DFT results

Crystal & Space group & Theory & Relative coherence contribution to the lattice thermal conductivity at 600 K (BTE, r2SCAN) [%] & Orientationally averaged κ$_{lat}$ at 600 K from r2SCAN [W/(m K)] & κ$_{L}$ anisotropy (max/min) at 600 K from the r²SCAN phonon BTE & 600 K lattice thermal conductivity (LTC) in the lowest-κ direction from r2SCAN Boltzmann transport calculations [W/(m K)] & Mean fractional phonon linewidth at T = 600 K from r²SCAN Boltzmann transport calculations [%] \\
\hline
SrCeV$_{2}$O$_{8}$ & I-4m2 & Boltzmann equation in r²SCAN & 27 & 2.3 & 1.48 & 1.98 & 7.2 \\